monoclinic Sr₆RhN (C2/m) / r2SCAN+rVV10 / ρλ along the worst axis: 57.4 ×10⁻¹⁶ Ω m² / spin polarisation of the current: -18 %
GaSbS3 (Pnma) / r2SCAN+rVV10 shifted to the HSE06 gap / n(0): 2.90 / electronic dielectric constant: 8.38 / refractive index at a wavelength of 589 nm: 3.22 / long-wavelength birefringence: 0.259 / Δn(589 nm): 0.359 / photon energy hν at the 1 per micron onset of direct absorption: 2.36 eV